Formula	Space group	Case	Theory	Result
tetragonal VCr$_7$	I4/mmm, No. 139	pressurized to 2 GPa	r2SCAN meta-GGA	near-Fermi-level density of states (DOS, window half-width ≈ 0.2 eV) 0.535 states/eV per atom
cubic Pb$_2$FeBiO$_6$	Fm$\bar{3}$m, No. 225	-	r2SCAN meta-GGA	near-Fermi-level density of states (DOS, window half-width ≈ 0.2 eV) 0.068 states/eV per atom; electron spin polarization in an energy window around E$_F$ 45.39 %; maximum local spin moment 4.035 Bohr magnetons
Ce2FeO4	I4/mmm	-	DFT (PBEsol)	near-Fermi-level density of states (DOS, window half-width ≈ 0.2 eV) 1.414 states/eV per atom; electron spin polarization in an energy window around E$_F$ 36.78 %; maximum local spin moment 2.257 Bohr magnetons
tetragonal TaTcIrGa	P4$_2$/mmc, No. 131	-	r2SCAN meta-GGA	near-Fermi-level density of states (DOS, window half-width ≈ 0.2 eV) 0.107 states/eV per atom
rhombohedral CaBi$_2$NbO$_6$	R3, No. 146	-	MS2	near-Fermi-level density of states (DOS, window half-width ≈ 0.2 eV) 0.214 states/eV per atom
hexagonal BaNbB$_4$	P6/mmm, No. 191	-	DFT (PBEsol)	near-Fermi-level density of states (DOS, window half-width ≈ 0.2 eV) 0.303 states/eV per atom; Voigt–Reuss–Hill shear modulus 156.2 GPa; Hill-averaged Young's modulus 359.6 GPa; C11 436.4 GPa; C12 64.31 GPa; C13 59.17 GPa
Pd2Si	P-62m	-	LAK	near-Fermi-level density of states (DOS, window half-width ≈ 0.2 eV) 0.202 states/eV per atom
trigonal CoPt$_2$Cu$_2$	P$\bar{3}$m1, No. 164	ε_[0001] = -1.2%, uniaxial	DFT (PBEsol)	near-Fermi-level density of states (DOS, window half-width ≈ 0.2 eV) 0.799 states/eV per atom; electron spin polarization in an energy window around E$_F$ -53.33 %; maximum local spin moment 1.825 Bohr magnetons; M$_{orb}$ for the most magnetic atomic species 0.104 Bohr magnetons; E$_{strained}$ − E$_{unstrained}$ 1.710 meV atom⁻¹; stress along the uniaxial loading direction (positive for tension) -3.533 GPa